Calculated properties

titanium tantalum nitride (TiTaN₂) (P4/mmm) / DFT (PBE) (remark: doubtful) / mean Fermi velocity 8.038 10⁵ m/s
C3 Ge1 Sn4 (P4̄m2) / rSCAN / density of states within about 0.2 eV of the Fermi level 0.086 states/eV per atom
LaYAl2O6 (R32) / DFT (PBEsol) / volume 10.5 Å³/atom
gold lanthanum oxide (AuLaO₂) (P6₃/mmc) / DFT (PBEsol) / density 8.078 g/cm³ / mean distance to the nearest neighbour 2.097 Å / lattice constant a 3.849 Å / lattice constant c 11.79 Å / mean distance from the La site to its 6 nearest neighbours 2.420 Å